Zr3TiO6Se2 (Pm, monoclinic), pressurized to 12 GPa / PBE (remark: doubtful) / effective mass of electrons: 2.61 m0
CdHgBr4 (P-4m2, tetragonal) / PBE+D3(BJ) / effective mass of electrons: 0.29 m0
SiO2 (Fd-3m), +1.2% uniaxial strain along [001] / PBE / effective mass of electrons: 1.59 m0 [expt.: SiO2 (amorphous): electron mass = 0.5 m_e (film, tunnelling effective mass, thermally grown thin oxide, Fowler-Nordheim tunnelling)]
MgHf2O5 (Cmcm, orthorhombic) / PBE (remark: doubtful) / effective mass of electrons: 0.48 m0